[DFT (LDA)] hexagonal ScNbB4 (No. 191): energy of formation = -0.98 eV per atom
[DFT-PBEsol] Sn3C2Ge (P3m1): energy of formation = 0.66 eV per atom
[DFT (LDA)] rhombohedral PbAs2S2Te2 (No. 166): energy of formation = -0.25 eV per atom
[PET-OMAD-S (machine-learned potential)] Pt3Cd (Pm-3m): energy of formation = -0.17 eV per atom
[PET-OMat-S+D3(BJ) (machine-learned potential)] trigonal HfSnS3Se (No. 156): energy of formation = -1.03 eV per atom
[MACE-MPA-0 (machine-learned potential)] tetragonal TiWCo6 (No. 123): energy of formation = -0.19 eV per atom
[DFT-PBE] hexagonal YAg3Si2 (No. 191): energy of formation = -0.08 eV per atom
[DFT (r2SCAN)] trigonal Sr2In2SnPb (No. 156) (remark: doubtful: it includes the strain energy of another functional's geometry): energy of formation = -0.56 eV per atom
[PET-MAD-S 1.6 (machine-learned potential)] trigonal ZrV5CN5 (No. 156): energy of formation = -1.13 eV per atom
[DFT (r2SCAN)] tetragonal YbHfWO6 (No. 99) (remark: doubtful: it includes the strain energy of another functional's geometry): energy of formation = -3.06 eV per atom
[DFT (LDA)] tetragonal Pb2SnTiO6 (No. 99) (remark: doubtful: it includes the strain energy of another functional's geometry): energy of formation = -2.06 eV per atom
[LAK] orthorhombic ordered Zr0.5Ti0.5Si (No. 26) (remark: doubtful: it includes the strain energy of another functional's geometry): energy of formation = -0.76 eV per atom